Task: estimate the r2SCAN result for Hf substituting for Ta in LaTaO4 (space group Cmc21) (1 in 4).
Answer: total spin moment m_s of the cell 1 μ_B and maximum local spin moment 0.113 μ_B

Q: What does PBE give for a (010)-oriented TiVSi₄ surface (space group Amm2, #38) (3.5 Å film)?
A: The electronic DOS in a window of about ±0.2 eV centered on the Fermi energy is 1.260 states/eV per atom.

Task: estimate the PBE+D3(BJ) result for AlGa₇P₇Sb (space group Cm, #8).
Answer: calculated VBM–CBM gap 0.43 eV

Q: What does r2SCAN+D3(BJ)-ATM give for a (100)-oriented KNa₂AsO₄ surface (space group I4̄2m, #121) (8.6 Å film)?
A: The VBM depth below vacuum is 6.55 eV.

Measurements on WS2 (R3m) find a smallest direct gap of 2.06 eV (3R, 77 K, A exciton transition energy, exciton binding not added).
Q: What does SCAN give for 3R-WS2 (space group R3m)?
A: The calculated min. direct gap is 1.972 eV.

Task: estimate the PBE result for ZrTiN₂O (space group Cc, #9).
Answer: polycrystalline shear wave velocity 4.076 km s⁻¹ and Debye temperature from elastic constants 595.5 K

Task: estimate the r2SCAN result for CoPtSi₂ (space group Pmc2₁, #26).
Answer: electronic DOS in a window of about ±0.4 eV centered on the Fermi energy 0.206 states/eV per atom

Q: What does revPBE give for a (001)-oriented NiAl₄ surface (space group I4/m, #87) (5.8 Å film)?
A: The calculated VBM–CBM gap is 0.00 eV.

Q: What does PBEsol give for a (112̄0)-oriented Cd₂HgSeTe₂ surface (space group P3m1, #156) (4.5 Å film)?
A: The calculated min. direct gap is 1.691 eV.

Task: estimate the PBEsol result for YIn₂Cu₃O₆ (space group C2/m, #12).
Answer: effective mass of electrons 0.62 m0

Task: estimate the PET-MAD-S 1.6 (machine-learned potential) result for Sc4InN5 (space group R-3m).
Answer: bulk modulus K 197 GPa

Task: estimate the HSE06@PBE result for an isolated sheet of YInSSe₂ (space group R3m, #160) (1 layer) (remark: doubtful).
Answer: VBM depth below vacuum 7.45 eV

Task: estimate the PET-OMAD-S (machine-learned potential) result for KNaAg₄S₃ (space group Cm, #8).
Answer: polycrystalline shear modulus in the Voigt-Reuss-Hill approximation 12.42 GPa, modulus of elasticity (Hill average) 33.49 GPa, highest Γ-point phonon frequency of the simulation cell 287.4 cm^-1, mixing enthalpy with respect to C2/m K₂Ag₄S₃ and C2/m Na₂Ag₄S₃ 8.489 meV/atom, Voigt-Reuss-Hill Poisson ratio ν_VRH 0.348 and longitudinal acoustic velocity (polycrystalline average) 3.205 km s⁻¹

Task: estimate the HSEsol result for HfTi₃O₈ (space group I4̄2m, #121).
Answer: calculated VBM–CBM gap 3.96 eV

Task: estimate the PET-OMat-S+D3(BJ) (machine-learned potential) result for the point defect Br(I) in β-silver monoiodide (space group P6₃mc, #186) (1 in 18).
Answer: energy of substitution -0.09 eV

Task: estimate the PBEsol result for LiBi2 (space group Cmcm).
Answer: lattice parameter a 4.556 Å, lattice constant b 15.26 Å, c 4.611 Å, ρ 8.804 g/cm^3, ⟨d_NN⟩ 3.224 Å and shortest nearest-neighbor distance 3.174 Å

Measurements on GaP (F-43m) find a = 5.45 Å (zincblende, table headed low temperature) and a density of 4.13 g/cm³ (zincblende, 300 K).
Task: estimate the PBE result for zinc-blende GaP (space group F-43m).
Answer: lattice parameter a 5.506 Å, ρ 4.007 g/cm^3, ⟨d_NN⟩ 2.384 Å and average bond length from Ga to its 4 closest atoms 2.384 Å

Task: estimate the HSE06@PBE result for HfZrO₄ (hafnium zirconate) (space group P2₁, #4).
Answer: calculated VBM–CBM gap 5.71 eV

Q: What does PBEsol give for a (100)-oriented SrCu₂O₃ surface (space group Cmmm, #65) (9.8 Å film)?
A: The γ_surf is 0.96 J/m².

Task: estimate the PBE result for the neutral point defect Liᵢ in Ge₅Si (space group Cm, #8) (under +1.5% of biaxial strain in the (11-20) plane ({110} on the underlying cubic axes), 24-atom cell).
Answer: max. displacement of host atoms 0.092 Å

Task: estimate the PET-MAD-S 1.6+D3(BJ) (machine-learned potential) result for beta-trigermanium tetranitride.
Answer: cell volume per atom 12.2 Å³ per atom

Task: estimate the PBEsol result for the neutral point defect Ga(B) (site 1 of 2) in GaAl₃B₂N₆ (space group Cm, #8) (36-atom cell).
Answer: average outward displacement of the defect's nearest neighbors 0.258 Å and max. displacement of host atoms 0.269 Å

Q: What does PBEsol give for a (112̄0)-oriented ZrSiC₂ surface (space group P3m1, #156) (6.6 Å film) (remark: doubtful: the cells may differ in a second way, such as a distortion that only some of them made, so their differences needn't come from the stated change)?
A: The CBM depth below vacuum is 3.06 eV.

Task: estimate the LDA result for a (112̄0)-oriented Pb₂SSe surface (space group R3̄m, #166) (8.5 Å film) (remark: doubtful: it includes the strain energy of another functional's geometry).
Answer: γ_surf 0.45 J/m²

Task: estimate the r2SCAN+D3(BJ) result for a (010) slab of BaSe₂ (barium diselenide) (space group C2/c, #15) (12.0 Å film).
Answer: CBM depth below vacuum 3.20 eV

Task: estimate the PBE0@PBE result for the (010) surface of SrSnS3 (space group Pnma) (5.8 Å film).
Answer: VBM depth below vacuum 7.22 eV

Task: estimate the LDA result for YScAl₂N₄ (space group I4̄m2, #119) (remark: doubtful: the cell and its end members may not have kept one structure).
Answer: mixing enthalpy with respect to I4/mmm YSc₃N₄ and I4/mmm YAl₃N₄ 16.77 meV/atom

Task: estimate the PBE+D3(BJ) result for a (100)-oriented monoclinic gallium sesquioxide surface (5.9 Å film) (remark: doubtful: it includes the strain energy of another functional's geometry).
Answer: γ_surf 0.74 J/m²

Task: estimate the r2SCAN result for Al₂PAs (space group Cm, #8).
Answer: calculated largest eigenvalue gap in the neighborhood of the Fermi level 1.777 eV and calculated highest occupied to lowest unoccupied eigenvalue gap 1.777 eV

Task: estimate the PBEsol result for Ga3AlN2P2 (space group Cm).
Answer: bulk modulus K 120 GPa

Task: estimate the PBE+D3(BJ) result for Na₄MgTe₂BrCl (space group I4mm, #107).
Answer: E_f -1.23 eV per atom

Q: What does HSE06@PBE give for a (112̄0)-oriented GeSnSTe surface (space group R3m, #160) (6.3 Å film)?
A: The VBM depth below vacuum is 5.04 eV.